Calculated properties

At the binary-encounter-Bethe (BEB) theory on Hartree-Fock orbitals with an ωB97M-V threshold level, gaseous SiMe3I (name: iodotrimethylsilane) (remark: not checked against measurements) shows a total electron-impact ionization cross section at 70 eV of 17.3 Å², a total electron-impact ionization cross section at 100 eV of 16.3 Å², a total electron-impact ionization cross section at 200 eV of 12.3 Å², a total electron-impact ionization cross section at 500 eV of 6.93 Å² and a total electron-impact ionization cross section at 1000 eV of 4.14 Å². At the binary-encounter-Bethe (BEB) theory on Hartree-Fock orbitals with an ωB97M-V threshold level, gaseous RhCl(PF3)2 (name: chlorobis(trifluorophosphine)rhodium) (remark: not checked against measurements; Hartree-Fock's electronic state may differ from DFT's) shows a total electron-impact ionization cross section at 70 eV of 16.7 Å², a total electron-impact ionization cross section at 100 eV of 17.4 Å², a total electron-impact ionization cross section at 200 eV of 15.3 Å², a total electron-impact ionization cross section at 500 eV of 9.79 Å² and a total electron-impact ionization cross section at 1000 eV of 6.16 Å². According to binary-encounter-Bethe (BEB) theory on Hartree-Fock orbitals with an ωB97M-V threshold, gaseous BiF2 (name: bismuth difluoride) (remark: not checked against measurements) has a total electron-impact ionization cross section at 70 eV of 5.55 Å², a total electron-impact ionization cross section at 100 eV of 5.63 Å², a total electron-impact ionization cross section at 200 eV of 4.80 Å², a total electron-impact ionization cross section at 500 eV of 3.01 Å² and a total electron-impact ionization cross section at 1000 eV of 1.88 Å². According to binary-encounter-Bethe (BEB) theory on Hartree-Fock orbitals with an ωB97M-V threshold, gaseous RuCl2(NH2) (name: amidodichlororuthenium) (remark: not checked against measurements; Hartree-Fock's electronic state may differ from DFT's) has a total electron-impact ionization cross section at 70 eV of 13.2 Å², a total electron-impact ionization cross section at 100 eV of 12.9 Å², a total electron-impact ionization cross section at 200 eV of 10.4 Å², a total electron-impact ionization cross section at 500 eV of 6.16 Å² and a total electron-impact ionization cross section at 1000 eV of 3.75 Å². At the binary-encounter-Bethe (BEB) theory on Hartree-Fock orbitals with an ωB97M-V threshold level, gaseous (SiMeCl2)2 (name: 1,1,2,2-tetrachloro-1,2-dimethyldisilane) (remark: not checked against measurements) shows a total electron-impact ionization cross section at 70 eV of 22.8 Å², a total electron-impact ionization cross section at 100 eV of 22.0 Å², a total electron-impact ionization cross section at 200 eV of 17.0 Å², a total electron-impact ionization cross section at 500 eV of 9.75 Å² and a total electron-impact ionization cross section at 1000 eV of 5.85 Å². At the binary-encounter-Bethe (BEB) theory on Hartree-Fock orbitals with an ωB97M-V threshold level, gaseous AsHBr (name: bromohydridoarsenic) (remark: not checked against measurements) shows a total electron-impact ionization cross section at 70 eV of 8.39 Å², a total electron-impact ionization cross section at 100 eV of 7.73 Å², a total electron-impact ionization cross section at 200 eV of 5.67 Å², a total electron-impact ionization cross section at 500 eV of 3.12 Å² and a total electron-impact ionization cross section at 1000 eV of 1.84 Å². At the binary-encounter-Bethe (BEB) theory on Hartree-Fock orbitals with an ωB97M-V threshold level, gaseous Ru(C4H6)(CO)2 (name: (butadiene)dicarbonylruthenium) (remark: not checked against measurements; Hartree-Fock's electronic state may differ from DFT's) shows a total electron-impact ionization cross section at 70 eV of 19.4 Å², a total electron-impact ionization cross section at 100 eV of 19.4 Å², a total electron-impact ionization cross section at 200 eV of 15.9 Å², a total electron-impact ionization cross section at 500 eV of 9.64 Å² and a total electron-impact ionization cross section at 1000 eV of 5.92 Å². At the binary-encounter-Bethe (BEB) theory on Hartree-Fock orbitals with an ωB97M-V threshold level, gaseous HfCp2Cl2 (name: dichlorobis(cyclopentadienyl)hafnium) (remark: not checked against measurements; Hartree-Fock's electronic state may differ from DFT's) shows a total electron-impact ionization cross section at 70 eV of 30.6 Å², a total electron-impact ionization cross section at 100 eV of 29.7 Å², a total electron-impact ionization cross section at 200 eV of 23.4 Å², a total electron-impact ionization cross section at 500 eV of 13.7 Å² and a total electron-impact ionization cross section at 1000 eV of 8.28 Å². At the binary-encounter-Bethe (BEB) theory on Hartree-Fock orbitals with an ωB97M-V threshold level, gaseous BClI2 (name: chlorodiiodoborane) (remark: not checked against measurements) shows a total electron-impact ionization cross section at 70 eV of 14.5 Å², a total electron-impact ionization cross section at 100 eV of 13.4 Å², a total electron-impact ionization cross section at 200 eV of 9.92 Å², a total electron-impact ionization cross section at 500 eV of 5.50 Å² and a total electron-impact ionization cross section at 1000 eV of 3.26 Å². According to binary-encounter-Bethe (BEB) theory on Hartree-Fock orbitals with an ωB97M-V threshold, gaseous SiCl3(Me-amd) (name: trichloro(N,N'-dimethylacetamidinato)silane) (remark: not checked against measurements) has a total electron-impact ionization cross section at 70 eV of 25.0 Å², a total electron-impact ionization cross section at 100 eV of 24.4 Å², a total electron-impact ionization cross section at 200 eV of 19.3 Å², a total electron-impact ionization cross section at 500 eV of 11.2 Å² and a total electron-impact ionization cross section at 1000 eV of 6.79 Å². At the binary-encounter-Bethe (BEB) theory on Hartree-Fock orbitals with an ωB97M-V threshold level, gaseous MgCl(OiPr) (name: chloro(isopropoxo)magnesium) (remark: not checked against measurements) shows a total electron-impact ionization cross section at 70 eV of 15.5 Å², a total electron-impact ionization cross section at 100 eV of 15.0 Å², a total electron-impact ionization cross section at 200 eV of 11.8 Å², a total electron-impact ionization cross section at 500 eV of 6.91 Å² and a total electron-impact ionization cross section at 1000 eV of 4.17 Å². At the binary-encounter-Bethe (BEB) theory on Hartree-Fock orbitals with an ωB97M-V threshold level, gaseous MoOCl3 (name: trichlorooxomolybdenum) (remark: not checked against measurements; Hartree-Fock's electronic state may differ from DFT's) shows a total electron-impact ionization cross section at 70 eV of 13.4 Å², a total electron-impact ionization cross section at 100 eV of 13.2 Å², a total electron-impact ionization cross section at 200 eV of 10.7 Å², a total electron-impact ionization cross section at 500 eV of 6.34 Å² and a total electron-impact ionization cross section at 1000 eV of 3.86 Å². According to binary-encounter-Bethe (BEB) theory on Hartree-Fock orbitals with an ωB97M-V threshold, gaseous IrO (name: iridium monoxide) (remark: not checked against measurements; Hartree-Fock's electronic state may differ from DFT's; a ground state's spin is unsure) has a total electron-impact ionization cross section at 70 eV of 7.24 Å², a total electron-impact ionization cross section at 100 eV of 7.16 Å², a total electron-impact ionization cross section at 200 eV of 5.92 Å², a total electron-impact ionization cross section at 500 eV of 3.62 Å² and a total electron-impact ionization cross section at 1000 eV of 2.23 Å². At the binary-encounter-Bethe (BEB) theory on Hartree-Fock orbitals with an ωB97M-V threshold level, gaseous SnMe3(CH2tBu) (name: trimethyl(neopentyl)tin) (remark: not checked against measurements) shows a total electron-impact ionization cross section at 70 eV of 26.0 Å², a total electron-impact ionization cross section at 100 eV of 25.1 Å², a total electron-impact ionization cross section at 200 eV of 19.6 Å², a total electron-impact ionization cross section at 500 eV of 11.3 Å² and a total electron-impact ionization cross section at 1000 eV of 6.80 Å². According to binary-encounter-Bethe (BEB) theory on Hartree-Fock orbitals with an ωB97M-V threshold, gaseous Bi(SiH3)3 (name: tris(silyl)bismuth) (remark: not checked against measurements) has a total electron-impact ionization cross section at 70 eV of 18.2 Å², a total electron-impact ionization cross section at 100 eV of 16.6 Å², a total electron-impact ionization cross section at 200 eV of 12.0 Å², a total electron-impact ionization cross section at 500 eV of 6.53 Å² and a total electron-impact ionization cross section at 1000 eV of 3.84 Å². At the binary-encounter-Bethe (BEB) theory on Hartree-Fock orbitals with an ωB97M-V threshold level, gaseous Pt(CO)2(NCMe) (name: (acetonitrile)dicarbonylplatinum) (remark: not checked against measurements; Hartree-Fock's electronic state may differ from DFT's) shows a total electron-impact ionization cross section at 70 eV of 17.8 Å², a total electron-impact ionization cross section at 100 eV of 17.8 Å², a total electron-impact ionization cross section at 200 eV of 14.7 Å², a total electron-impact ionization cross section at 500 eV of 8.98 Å² and a total electron-impact ionization cross section at 1000 eV of 5.53 Å².